DFT results

Formula  Case  Functional  Remark  Result
OH-terminated α-cristobalite SiO2(101) bearing 4.9 single Si–OH groups per square nanometer  O atom (in H5O3Si2; bonded to H and O; accepting an H bond from O, donating an H bond to O) of the adsorbed product of the step O-SiH2(SiH3)* + O3 → O-SiH(SiH3)(OOOH)* (earlier: Si3H8 binds at O-H and loses SiH3 as SiH4), at a coverage of 0.61/nm²  r2SCAN ΔSCF on r2SCAN+rVV10 geometries  not checked against measurements; the product may have lower forms  initial-state part of the O 1s shift (relative to O bonded to O in gaseous O3) -0.98 eV
SiO2 on InGaZnO4 (both amorphous, model 2)  O atom (bonded to 1 Zn at 1.91 Å and 2 In at 2.10 to 2.23 Å; 2.7 Å from the defect's centre; 1.5 Å into the amorphous InGaZnO4 from the interface) at Cu on Ga's site with added H (charge 0; spin moment 1 μB; 3.6 Å into the amorphous InGaZnO4 from the interface) in a stack  PBEsol ΔSCF on HSE06 geometries  atoms' shifts narrowly missed their lab check; one small model of the interface; a lower structure may be missing  initial-state part of the O 1s shift (relative to the mean line inside the amorphous InGaZnO4 without the defect) -0.39 eV; final-state (screening) part of the O 1s shift (relative to the mean line inside the amorphous InGaZnO4 without the defect) -0.17 eV
m-ZrO2  La(Zr)-Y(Zr) associate, charge 0, atom: O with 1 O at 1.50 Å, 2 Zr at 2.13 to 2.82 Å, 1 Y at 2.20 Å and 1 La at 2.57 Å, 2.2 Å from the defect  r2SCAN ΔSCF  such values missed their lab check  initial-state part of the O 1s shift (relative to the same site in the perfect crystal) 3.14 eV
clean (110) surface of In0.5Ga0.5As  O atom (bonded to O, and to As of the surface) of intact adsorbed O3, at a coverage of 0.69/nm²  r2SCAN ΔSCF on r2SCAN+rVV10 geometries  not checked against measurements; the alloy is an ordered stand-in; at best metastable, as a reacted form is lower  initial-state part of the O 1s shift (relative to O bonded to O in gaseous O3) -1.25 eV
SiO2 on (001)-oriented Si  O atom (bonded to 2 Si at 1.61 to 1.62 Å with an angle of 138°; 3.8 Å from the defect's centre; 0.3 Å into the Si from the interface) at C on Si's site with added H (charge 0; spin moment 1 μB; 3.7 Å into the Si from the interface) in a stack  PBEsol ΔSCF on HSE06 geometries  atoms' shifts narrowly missed their lab check; one small model of the interface  initial-state part of the O 1s shift (relative to the same atom without the defect) -0.06 eV; final-state (screening) part of the O 1s shift (relative to the same atom without the defect) 0.02 eV
hydroxylated alpha-phase Al2O3 (0001) with 15.3 × 10¹⁴ bridging OH groups per cm²  O atom (in C2CoO2; bonded to C; one of 2 alike) of the adsorbed product of the step O-H* + CoCp(CO)2 → O-Co(CO)2* + CpH, at a coverage of 0.73/nm²  r2SCAN ΔSCF on r2SCAN+rVV10 geometries  its lab check passed, but had no case like this; the product may have lower forms  initial-state part of the O 1s shift (relative to the substrate's own line) 3.37 eV